Relaxed structures from a DFT study of interstitial O near the interface of SiO2 on Si(111)

They can include metastable forms and reference structures, such as a clean host or a free molecule. Learned potentials proposed many of the starting structures, and made any amorphous part.

A periodic cell (H6O86Si182, net moment 2 μB), relaxed in r2SCAN:
274
Lattice="11.5491 0 0 0 13.3358 0 -0.2515 0.7446 30.4363" pbc="T T T"
Si 7.602 0.194 0.639
Si 9.53 3.622 0.552
Si 11.425 0.275 0.674
Si 1.944 3.443 0.729
Si 0.021 6.894 0.714
Si 3.742 6.928 0.715
Si 1.844 10.269 0.706
Si 5.591 10.332 0.679
Si 9.574 10.257 0.661
Si 3.77 0.383 0.77
Si 5.665 3.595 0.804
Si 7.603 6.849 0.841
Si 7.579 9.165 1.34
Si 7.638 2.457 1.384
Si 11.447 2.501 1.428
Si 1.839 12.515 1.421
Si 1.888 5.713 1.473
Si 9.602 5.804 1.474
Si 3.743 9.146 1.511
Si 11.483 9.131 1.473
Si 5.665 12.52 1.5
Si 9.533 12.467 1.472
Si 5.646 5.812 1.571
Si 3.813 2.496 1.741
Si 7.613 9.154 3.743
Si 7.643 2.466 3.775
Si 11.469 2.487 3.806
Si 1.87 5.768 3.838
Si 9.584 5.798 3.829
Si 11.476 9.135 3.827
Si 1.845 12.492 3.797
Si 9.546 12.474 3.825
Si 5.68 5.814 3.902
Si 3.771 9.144 3.856
Si 5.689 12.494 3.853
Si 3.79 2.482 4.031
Si 9.554 1.364 4.606
Si 7.64 4.692 4.592
Si 11.488 4.689 4.64
Si 1.849 8.008 4.609
Si 9.534 8.037 4.588
Si 5.711 8.052 4.626
Si 3.759 11.378 4.624
Si 7.619 11.358 4.6
Si 11.477 11.366 4.602
Si 1.824 1.357 4.651
Si 5.743 1.362 4.67
Si 3.776 4.714 4.723
Si 1.839 1.353 7.009
Si 5.734 1.357 7.014
Si 9.559 1.363 6.969
Si -0.058 4.695 6.99
Si 3.787 4.706 7.049
Si 7.646 4.699 6.954
Si 1.861 8.017 6.966
Si 5.719 8.044 6.984
Si 9.551 8.033 6.961
Si 3.775 11.371 6.984
Si 7.636 11.356 6.964
Si 11.481 11.364 6.962
Si 7.651 0.236 7.776
Si 11.465 0.239 7.787
Si 3.786 0.257 7.785
Si 1.856 3.581 7.791
Si 5.734 3.59 7.769
Si 9.56 3.587 7.755
Si 3.792 6.935 7.785
Si 7.634 6.92 7.772
Si 11.483 6.924 7.763
Si 1.848 10.242 7.751
Si 5.708 10.266 7.769
Si 9.562 10.253 7.764
Si 1.866 3.586 10.138
Si 5.749 3.59 10.113
Si 9.568 3.591 10.105
Si -0.048 6.922 10.125
Si 3.801 6.921 10.133
Si 7.641 6.922 10.141
Si 1.852 10.232 10.105
Si 5.717 10.26 10.126
Si 9.573 10.254 10.13
Si -0.08 13.573 10.146
Si 7.65 13.572 10.129
Si 3.793 0.257 10.151
Si -0.07 2.475 10.899
Si 3.819 2.507 10.897
Si 7.665 2.462 10.904
Si 1.88 5.808 10.927
Si 5.717 5.797 10.935
Si 9.578 5.814 10.904
Si -0.064 9.133 10.948
Si 3.787 9.145 10.894
Si 7.648 9.158 10.917
Si 1.857 12.449 10.892
Si 5.725 12.476 10.936
Si 9.548 12.465 10.966
Si -0.057 2.482 13.242
Si 3.836 2.538 13.243
Si 3.792 9.134 13.237
Si 1.857 12.431 13.238
Si 7.686 2.461 13.254
Si 1.894 5.809 13.289
Si 5.719 5.783 13.299
Si 9.604 5.815 13.253
Si -0.064 9.122 13.323
Si 7.659 9.163 13.275
Si 5.729 12.476 13.3
Si 9.53 12.471 13.337
Si 1.913 1.359 13.857
Si 5.74 1.395 14.029
Si 7.694 4.692 14.01
Si 5.736 8.032 13.986
Si 3.798 11.343 14.035
Si 9.602 1.373 14.121
Si -0.03 4.697 14.063
Si 1.895 8.026 14.088
Si 9.538 8.015 14.117
Si -0.09 11.359 14.087
Si 3.793 4.725 14.201
Si 7.615 11.35 14.197
Si 1.958 1.341 16.139
Si 7.751 4.553 16.322
Si 5.742 8.042 16.297
Si 5.729 1.388 16.365
Si -0.01 4.716 16.411
Si 1.898 7.993 16.442
Si -0.134 11.329 16.445
Si 3.771 11.319 16.377
Si 9.643 1.359 16.5
Si 9.497 7.967 16.484
Si 3.802 4.73 16.639
Si 7.574 11.337 16.617
Si 3.823 13.56 17.046
Si 1.817 10.243 17.126
Si 0.115 13.595 17.081
Si 1.842 3.459 17.164
Si 5.806 3.606 17.2
Si 7.638 13.646 17.186
Si 9.695 3.591 17.322
Si -0.049 6.922 17.264
Si 3.912 7.051 17.348
Si 5.609 10.145 17.298
Si 9.507 10.162 17.322
Si 7.977 6.455 17.7
H 3.78 13.598 18.526
O 0.559 0.461 18.659
O 1.558 2.999 18.733
O 9.163 6.128 18.742
O 6.601 6.371 18.65
O 7.455 0.553 18.801
O 6.019 3.771 18.825
O 1.737 10.348 18.753
O 9.794 3.715 18.949
O 4.098 7.497 18.941
O 5.312 9.856 18.911
O 9.554 9.924 18.958
Si 1.208 1.648 19.563
Si 0.417 6.794 19.585
Si 6.438 5.095 19.701
H 1.692 6.035 19.654
Si 4.581 8.75 19.886
Si 9.497 4.965 20.058
O 0.726 8.319 20.128
O 8.008 11.69 20.058
Si 1.695 9.613 20.192
Si 8.054 13.299 20.17
O 2.553 1.098 20.268
O 7.844 4.895 20.422
O 10.829 5.998 20.418
Si 8.927 10.399 20.376
O 9.557 13.814 20.38
O 3.229 9.287 20.585
O 0.146 1.94 20.728
O 5.189 5.314 20.717
O 5.585 8.464 21.141
O 8.015 9.275 21.082
O 1.167 10.701 21.249
O 10.095 10.765 21.399
O 7.19 13.778 21.409
Si 10.663 0.934 21.463
O 4.768 1.421 21.546
O 9.819 4.119 21.488
Si 3.17 1.486 21.703
O -0.111 12.937 21.94
Si -0.089 11.328 22.025
O 2.704 2.977 22.133
Si 6.734 9.166 22.068
Si 5.14 5.514 22.32
Si 6.028 0.893 22.391
H 0.515 6.286 22.496
O 1.359 6.745 22.538
O 6.279 10.624 22.614
O 10.085 1.799 22.7
O 6.603 6.1 22.665
Si 10.354 3.421 22.791
O 3.921 6.48 22.804
O 2.645 13.794 22.85
O 0.38 3.663 23.052
O 5.079 4.118 23.136
O 5.556 13 23.3
O 6.611 2.024 23.368
Si 1.901 3.436 23.473
O 7.123 8.406 23.462
Si 2.504 6.328 23.599
O -0.016 10.87 23.558
Si 6.007 11.582 23.884
Si 7.017 6.884 23.999
O 2.433 4.804 24.103
Si 5.983 3.267 24.159
O 9.705 3.999 24.158
Si 2.195 0.725 24.391
O 2.158 2.321 24.621
O 8.409 6.316 24.625
O 0.691 13.562 24.637
O 7.208 4.051 24.832
O 4.779 11.095 24.809
O 7.307 11.752 24.852
H 9.791 13.08 24.874
O 5.786 6.622 25.046
O 2.332 7.18 24.976
Si 0.678 10.602 24.978
O 2.26 10.903 24.973
Si 8.637 4.754 25.063
O 0.527 9.049 25.325
O 5.018 2.795 25.372
O 3.238 13.295 25.367
Si 3.501 11.709 25.589
Si 11.049 13.063 25.614
Si 1.429 7.946 26.069
O -0.043 11.562 26.064
Si 7.515 11.985 26.442
O 9.069 4.665 26.626
Si 5.709 6.264 26.625
O 7.5 13.556 26.825
O 10.906 0.664 26.915
Si 5.069 3.236 26.925
O 0.317 7.122 26.945
O 8.912 11.301 26.897
O 5.757 4.701 27.023
O 7.017 7.016 27.164
O 2.434 8.59 27.176
O 3.734 11.488 27.182
O 4.34 6.806 27.26
O 6.341 11.271 27.265
O 3.604 3.296 27.578
O 5.903 2.136 27.756
O 8.476 2.416 27.826
O 10.923 3.167 27.821
O 10.609 9.371 27.801
O 1.538 1.747 27.923
Si 9.405 3.722 27.892
Si 7.292 1.353 27.957
Si -0.065 1.66 28.027
Si 3.73 8.091 28
O 4.855 9.244 28.013
Si 4.986 10.851 27.991
O 9.451 7.048 28.103
Si 10.891 7.781 28.063
Si 9.288 10.272 28.082
Si 7.951 7.623 28.292
O 8.046 9.236 28.254
Si 2.666 2.613 28.683
O 9.204 4.449 29.334
O 7.312 14.043 29.441
O 11.051 1.064 29.47
O 0.01 7.603 29.521
O 3.359 7.69 29.514
O 9.454 11.11 29.455
O 5.046 11.361 29.517
O 3.501 1.562 29.608
O 1.971 3.794 29.575
O 7.258 7.214 29.679
H 1.613 10.967 29.651
H 5.249 4.359 29.759

A periodic cell (H6O86Si182, charge -2), relaxed in r2SCAN:
274
Lattice="11.5491 0 0 0 13.3358 0 -0.2515 0.7446 30.4363" pbc="T T T"
Si 9.537 3.63 0.544
Si 7.615 0.2 0.64
Si 11.431 0.285 0.691
Si 1.949 3.45 0.733
Si 0.029 6.899 0.719
Si 3.753 6.942 0.74
Si 1.856 10.277 0.711
Si 5.615 10.333 0.698
Si 9.585 10.261 0.659
Si 3.775 0.385 0.777
Si 5.67 3.601 0.799
Si 7.617 6.856 0.836
Si 7.645 2.464 1.377
Si 11.45 2.512 1.432
Si 7.595 9.166 1.352
Si 1.844 12.52 1.43
Si 1.895 5.719 1.478
Si 9.609 5.808 1.475
Si 11.492 9.137 1.473
Si 3.755 9.159 1.525
Si 5.675 12.526 1.502
Si 9.54 12.47 1.477
Si 5.66 5.818 1.57
Si 3.819 2.501 1.738
Si 7.651 2.474 3.771
Si 11.472 2.498 3.81
Si 1.876 5.776 3.844
Si 9.59 5.805 3.832
Si 11.482 9.143 3.828
Si 7.623 9.159 3.754
Si 1.85 12.499 3.806
Si 9.551 12.48 3.831
Si 5.69 5.822 3.903
Si 3.778 9.156 3.868
Si 5.696 12.501 3.856
Si 3.799 2.491 4.028
Si 1.83 1.369 4.644
Si 9.558 1.372 4.607
Si 7.646 4.697 4.593
Si 11.492 4.698 4.646
Si 1.853 8.017 4.612
Si 9.542 8.042 4.593
Si 5.717 8.058 4.63
Si 3.765 11.387 4.634
Si 7.624 11.364 4.604
Si 11.482 11.372 4.607
Si 5.751 1.371 4.667
Si 3.783 4.722 4.721
Si 1.847 1.365 6.998
Si 5.742 1.366 7.01
Si 9.565 1.372 6.971
Si -0.054 4.707 6.996
Si 3.791 4.716 7.048
Si 7.651 4.706 6.957
Si 1.861 8.029 6.968
Si 9.556 8.04 6.967
Si 5.722 8.053 6.987
Si 3.778 11.38 6.994
Si 7.64 11.361 6.968
Si 11.484 11.372 6.966
Si 7.655 0.241 7.774
Si 3.79 0.27 7.776
Si 11.476 0.251 7.775
Si 1.859 3.59 7.788
Si 5.735 3.597 7.766
Si 9.564 3.596 7.761
Si -0.064 6.934 7.77
Si 3.791 6.945 7.783
Si 7.636 6.925 7.772
Si 1.847 10.25 7.759
Si 5.711 10.271 7.777
Si 9.564 10.259 7.771
Si -0.058 0.247 10.13
Si 3.792 0.266 10.139
Si 1.868 3.595 10.135
Si 5.746 3.595 10.111
Si 9.57 3.603 10.114
Si -0.05 6.94 10.134
Si 3.796 6.936 10.131
Si 7.639 6.931 10.14
Si 1.844 10.244 10.115
Si 5.717 10.267 10.135
Si 9.574 10.263 10.139
Si 7.656 13.571 10.125
Si -0.068 2.479 10.893
Si 3.814 2.511 10.895
Si 7.663 2.459 10.887
Si 1.876 5.816 10.921
Si 5.707 5.804 10.922
Si 9.575 5.83 10.91
Si 3.778 9.159 10.898
Si 7.647 9.159 10.927
Si 1.868 12.459 10.9
Si 5.716 12.487 10.927
Si 9.573 12.483 10.947
Si -0.073 9.145 10.974
Si -0.055 2.48 13.238
Si 3.831 2.538 13.244
Si 7.682 2.455 13.234
Si 3.77 9.168 13.24
Si 1.874 12.423 13.247
Si 1.889 5.819 13.284
Si 5.701 5.805 13.284
Si 9.59 5.851 13.266
Si 7.646 9.17 13.291
Si 5.711 12.479 13.286
Si 9.589 12.483 13.307
Si -0.086 9.161 13.358
Si 1.909 1.352 13.854
Si 7.671 4.685 13.942
Si 5.732 1.392 14.015
Si -0.044 4.7 14.029
Si 5.692 8.051 13.972
Si 9.596 1.378 14.109
Si 1.874 8.036 14.067
Si 3.801 11.35 14.113
Si 7.645 11.396 14.091
Si 3.78 4.726 14.191
Si 9.518 8.039 14.178
Si -0.063 11.387 14.159
Si 1.962 1.292 16.14
Si 7.679 4.569 16.252
Si 5.677 8.014 16.285
Si 5.705 1.37 16.357
Si -0.011 4.71 16.379
Si 1.873 8.066 16.42
Si 7.549 11.435 16.445
Si 9.678 1.383 16.501
Si 3.876 11.194 16.473
Si 11.237 11.25 16.498
Si 3.762 4.729 16.641
Si 9.419 7.897 16.579
Si 0.11 13.505 17.037
Si 3.825 13.476 17.017
Si 1.822 3.413 17.129
Si 5.767 3.579 17.144
Si 7.406 6.69 17.131
Si 1.756 10.324 17.08
Si 7.653 13.666 17.108
Si 9.632 3.64 17.214
Si -0.051 6.936 17.153
Si 3.825 7.048 17.326
Si 5.888 9.999 17.541
Si 8.816 9.888 17.665
O 7.322 9.477 18.358
H 3.788 13.616 18.495
O 0.553 13.744 18.639
O 1.527 2.969 18.717
O 6.872 6.367 18.694
O 1.681 10.25 18.733
O 7.456 13.781 18.748
O 6.099 3.78 18.767
O 9.717 3.864 18.867
O 4.938 9.893 18.948
O 4.081 7.393 18.951
O 9.633 10.036 19.122
Si 1.185 1.603 19.52
Si 0.087 6.816 19.479
Si 6.526 5.087 19.634
H 1.106 5.827 19.911
Si 4.412 8.701 19.901
O 10.157 6.269 19.992
O 0.484 8.272 20.124
Si 1.534 9.523 20.147
Si 8.015 13.263 20.149
Si 9.482 4.796 20.179
O 2.518 1.085 20.287
O 7.896 11.666 20.259
O 9.54 13.745 20.336
O 7.889 4.816 20.469
Si 8.853 10.379 20.498
O 3.009 9.062 20.636
O 0.11 1.908 20.692
O 5.282 5.301 20.673
O 5.466 8.472 21.159
O 7.98 9.207 21.193
O 1.018 10.633 21.203
O 7.187 0.591 21.341
Si 10.629 0.893 21.411
O 10.149 4.182 21.507
O 4.743 1.457 21.568
O 9.954 10.771 21.612
Si 3.143 1.49 21.703
Si -0.156 11.314 22.045
O -0.139 12.928 21.96
O 2.671 2.984 22.139
Si 6.634 9.142 22.073
Si 5.16 5.49 22.267
Si 6.032 0.93 22.365
O 9.984 1.787 22.616
O 1.353 6.842 22.594
O 6.231 10.62 22.611
O 6.607 6.077 22.677
O 3.914 6.434 22.739
Si 10.401 3.347 22.845
H 0.617 7.354 22.933
O 2.653 13.802 22.877
O 5.072 4.108 23.112
O 0.381 3.414 23.288
O 5.602 13.013 23.266
O 6.611 2.035 23.384
Si 1.951 3.41 23.53
O 6.967 8.405 23.51
Si 2.53 6.365 23.595
O 0.052 10.899 23.586
Si 6.033 11.597 23.866
Si 6.958 6.879 24.018
O 9.632 4.018 24.09
O 2.396 4.838 24.076
Si 5.971 3.278 24.159
Si 2.265 0.743 24.429
O 8.374 6.341 24.633
O 2.34 2.334 24.677
O 0.745 13.636 24.703
O 7.183 4.071 24.846
O 4.829 11.121 24.829
O 7.34 11.765 24.832
H 9.861 13.063 24.86
O 2.391 7.185 25.002
Si 0.736 10.612 24.994
O 2.319 10.893 25.003
Si 8.612 4.775 25.051
O 5.74 6.561 25.069
O 0.58 9.046 25.312
O 5.017 2.819 25.381
O 3.293 13.29 25.398
Si 3.553 11.708 25.617
Si 11.098 13.071 25.633
Si 1.48 7.955 26.088
O 0.029 11.576 26.088
Si 7.548 11.988 26.423
O 9.093 4.671 26.597
Si 5.708 6.237 26.656
O 7.532 13.557 26.817
Si 5.071 3.223 26.942
O 0.355 7.135 26.948
O 8.949 11.305 26.876
O 10.892 13.988 26.94
O 5.773 4.68 27.075
O 7.025 7.003 27.155
O 2.476 8.609 27.189
O 3.778 11.478 27.207
O 4.351 6.788 27.308
O 6.383 11.271 27.255
O 3.603 3.291 27.586
O 5.891 2.095 27.748
O 8.451 2.445 27.799
O 10.916 3.163 27.805
O 10.633 9.376 27.788
O 1.533 1.751 27.917
Si 9.404 3.733 27.879
Si 7.301 1.348 27.953
Si -0.069 1.661 28.038
Si 3.764 8.098 28.025
O 4.909 9.232 28.006
Si 5.04 10.841 28.002
O 9.47 7.053 28.065
Si 10.911 7.786 28.06
Si 9.307 10.275 28.069
O 8.065 9.235 28.209
Si 7.968 7.623 28.273
Si 2.661 2.61 28.691
O 9.21 4.463 29.317
O 9.455 11.104 29.444
O 7.342 14.046 29.435
O 11.051 1.08 29.482
O 0.013 7.603 29.519
O 3.371 7.727 29.534
O 5.103 11.346 29.523
O 3.493 1.554 29.607
O 1.963 3.795 29.572
O 7.285 7.23 29.666
H 1.63 10.975 29.654
H 5.253 4.369 29.754

A periodic cell (H6O86Si182, charge -1, net moment 1 μB), relaxed in r2SCAN:
274
Lattice="11.5491 0 0 0 13.3358 0 -0.2515 0.7446 30.4363" pbc="T T T"
Si 9.538 3.63 0.544
Si 7.617 0.199 0.637
Si 11.432 0.283 0.688
Si 1.95 3.449 0.73
Si 0.03 6.898 0.718
Si 3.754 6.941 0.74
Si 1.858 10.275 0.708
Si 5.617 10.331 0.697
Si 9.586 10.26 0.657
Si 3.776 0.383 0.773
Si 5.672 3.6 0.797
Si 7.618 6.854 0.833
Si 7.597 9.164 1.349
Si 7.645 2.463 1.375
Si 11.451 2.511 1.429
Si 1.844 12.519 1.426
Si 1.896 5.717 1.475
Si 9.609 5.808 1.473
Si 11.493 9.136 1.47
Si 3.756 9.158 1.523
Si 5.675 12.525 1.497
Si 9.541 12.468 1.474
Si 5.661 5.816 1.568
Si 3.819 2.499 1.734
Si 7.624 9.157 3.75
Si 7.651 2.473 3.768
Si 11.473 2.497 3.807
Si 1.876 5.775 3.84
Si 9.59 5.804 3.829
Si 11.482 9.142 3.824
Si 1.85 12.498 3.801
Si 9.551 12.479 3.828
Si 5.69 5.821 3.9
Si 3.778 9.155 3.865
Si 5.696 12.5 3.851
Si 3.799 2.49 4.024
Si 1.83 1.367 4.641
Si 9.558 1.371 4.603
Si 7.646 4.697 4.59
Si 11.492 4.697 4.642
Si 1.852 8.015 4.607
Si 9.542 8.041 4.589
Si 5.717 8.057 4.626
Si 3.765 11.386 4.629
Si 7.623 11.362 4.6
Si 11.481 11.371 4.603
Si 5.75 1.37 4.661
Si 3.783 4.72 4.717
Si 1.847 1.365 6.995
Si 5.742 1.366 7.003
Si 9.564 1.372 6.966
Si -0.054 4.705 6.992
Si 3.791 4.715 7.044
Si 7.65 4.706 6.953
Si 1.861 8.027 6.963
Si 9.555 8.04 6.962
Si 5.722 8.052 6.983
Si 3.777 11.379 6.989
Si 7.638 11.36 6.963
Si 11.482 11.37 6.962
Si 7.654 0.241 7.765
Si 11.474 0.25 7.771
Si 3.791 0.27 7.769
Si 1.858 3.589 7.784
Si 5.735 3.596 7.761
Si 9.563 3.596 7.756
Si 3.79 6.943 7.777
Si 7.636 6.925 7.768
Si 11.483 6.932 7.764
Si 1.845 10.249 7.752
Si 5.71 10.27 7.772
Si 9.562 10.258 7.766
Si -0.064 0.25 10.125
Si 3.798 0.27 10.13
Si 1.868 3.595 10.13
Si 5.747 3.596 10.106
Si 9.569 3.604 10.108
Si -0.051 6.937 10.127
Si 3.794 6.934 10.125
Si 7.638 6.93 10.136
Si 1.842 10.244 10.107
Si 5.716 10.266 10.13
Si 9.571 10.262 10.133
Si 7.654 13.574 10.115
Si -0.069 2.482 10.888
Si 3.815 2.514 10.889
Si 7.662 2.46 10.882
Si 1.874 5.816 10.916
Si 5.705 5.805 10.916
Si 9.574 5.83 10.906
Si 3.775 9.158 10.888
Si 7.644 9.158 10.923
Si 1.869 12.464 10.877
Si 5.718 12.486 10.919
Si 9.566 12.483 10.937
Si -0.076 9.141 10.963
Si -0.056 2.485 13.232
Si 3.833 2.541 13.238
Si 7.682 2.455 13.227
Si 3.766 9.162 13.229
Si 1.881 12.437 13.221
Si 1.888 5.816 13.279
Si 5.699 5.799 13.277
Si 9.589 5.847 13.261
Si -0.089 9.148 13.346
Si 7.641 9.163 13.288
Si 5.716 12.483 13.279
Si 9.575 12.491 13.299
Si 1.91 1.359 13.848
Si 7.67 4.684 13.939
Si 5.733 1.394 14.013
Si -0.045 4.702 14.03
Si 5.686 8.045 13.965
Si 9.597 1.383 14.105
Si 1.871 8.032 14.063
Si -0.059 11.388 14.095
Si 3.8 11.351 14.083
Si 7.641 11.386 14.096
Si 3.778 4.726 14.189
Si 9.513 8.034 14.174
Si 1.974 1.322 16.133
Si 7.673 4.561 16.247
Si 5.654 7.993 16.277
Si 5.711 1.371 16.356
Si -0.015 4.71 16.38
Si 1.866 8.03 16.418
Si 3.853 11.239 16.44
Si 11.355 11.328 16.431
Si 9.671 1.398 16.497
Si 7.574 11.443 16.457
Si 3.767 4.723 16.64
Si 9.412 7.873 16.574
Si 3.827 13.5 17.032
Si 0.121 13.563 17.044
Si 1.825 3.432 17.141
Si 7.39 6.677 17.134
Si 1.783 10.264 17.108
Si 7.658 13.674 17.128
Si 5.769 3.576 17.154
Si 9.628 3.651 17.225
Si -0.06 6.927 17.174
Si 3.819 7.029 17.34
Si 5.878 9.954 17.564
Si 8.762 9.816 17.709
O 7.281 9.417 18.381
H 3.786 13.61 18.51
O 0.563 13.762 18.642
O 1.531 2.98 18.723
O 6.865 6.358 18.695
O 1.685 10.232 18.747
O 6.098 3.774 18.774
O 7.46 13.792 18.762
O 9.713 3.871 18.873
O 4.891 9.886 18.93
O 4.079 7.382 18.959
O 9.614 10.008 19.123
Si 1.193 1.618 19.537
Si 0.078 6.816 19.503
Si 6.52 5.081 19.646
H 1.101 5.832 19.931
Si 4.403 8.69 19.913
O 10.145 6.273 20.001
O 0.468 8.279 20.137
Si 9.476 4.796 20.193
Si 1.53 9.516 20.173
O 7.908 11.664 20.236
Si 8.022 13.265 20.162
O 2.526 1.094 20.291
O 9.547 13.747 20.345
O 7.884 4.812 20.476
Si 8.862 10.383 20.515
O 0.109 1.917 20.698
O 5.275 5.301 20.677
O 3.003 9.045 20.651
O 5.475 8.487 21.148
O 7.985 9.216 21.205
O 1.028 10.646 21.207
O 7.189 0.575 21.355
Si 10.632 0.901 21.424
O 10.151 4.183 21.512
O 4.75 1.456 21.568
O 9.971 10.783 21.607
Si 3.151 1.493 21.713
O -0.129 12.938 21.967
O 2.677 2.987 22.143
Si 6.635 9.151 22.084
Si -0.143 11.326 22.059
Si 5.156 5.494 22.275
Si 6.035 0.931 22.377
O 9.984 1.793 22.624
O 1.354 6.86 22.602
O 6.232 10.632 22.609
O 6.602 6.089 22.674
O 3.91 6.44 22.736
Si 10.404 3.353 22.857
O 2.656 13.804 22.88
H 0.592 7.311 22.969
O 5.073 4.112 23.117
O 0.386 3.416 23.287
O 5.599 13.02 23.279
O 6.618 2.044 23.381
Si 1.956 3.412 23.536
O 6.96 8.411 23.516
Si 2.53 6.37 23.602
O 0.056 10.9 23.593
Si 6.033 11.601 23.875
Si 6.954 6.883 24.023
O 9.638 4.031 24.096
O 2.398 4.842 24.078
Si 5.975 3.282 24.163
Si 2.268 0.744 24.435
O 8.373 6.349 24.631
O 2.344 2.335 24.68
O 0.748 13.638 24.705
O 7.187 4.079 24.845
O 4.83 11.118 24.832
O 7.344 11.765 24.834
H 9.865 13.059 24.856
O 2.394 7.186 25.009
Si 0.739 10.612 25.005
O 2.321 10.893 25.005
Si 8.614 4.785 25.057
O 5.737 6.559 25.069
O 0.581 9.046 25.317
O 5.023 2.816 25.382
O 3.297 13.29 25.401
Si 3.555 11.707 25.622
Si 11.099 13.072 25.636
Si 1.481 7.956 26.094
O 0.031 11.579 26.093
Si 7.552 11.99 26.425
O 9.094 4.678 26.601
Si 5.706 6.236 26.659
O 7.536 13.558 26.816
Si 5.072 3.221 26.944
O 8.952 11.304 26.876
O 10.887 13.992 26.938
O 0.356 7.133 26.951
O 5.774 4.679 27.075
O 7.025 7.003 27.153
O 2.477 8.611 27.195
O 3.78 11.477 27.211
O 4.35 6.787 27.31
O 6.385 11.272 27.255
O 3.603 3.29 27.583
O 5.89 2.093 27.751
O 8.449 2.45 27.797
O 10.915 3.166 27.806
O 10.634 9.374 27.79
O 1.531 1.75 27.915
Si 9.404 3.736 27.88
Si 7.302 1.349 27.952
Si -0.07 1.664 28.037
Si 3.766 8.099 28.027
O 4.913 9.231 28.007
Si 5.044 10.84 28.002
O 9.469 7.052 28.067
Si 10.91 7.785 28.06
Si 9.309 10.274 28.068
O 8.066 9.235 28.21
Si 7.968 7.623 28.271
Si 2.66 2.609 28.688
O 9.21 4.464 29.32
O 9.456 11.104 29.444
O 7.347 14.047 29.434
O 11.05 1.08 29.481
O 0.013 7.601 29.52
O 3.373 7.727 29.536
O 5.107 11.345 29.524
O 3.492 1.553 29.605
O 1.964 3.793 29.57
O 7.284 7.229 29.664
H 1.632 10.973 29.651
H 5.255 4.367 29.753
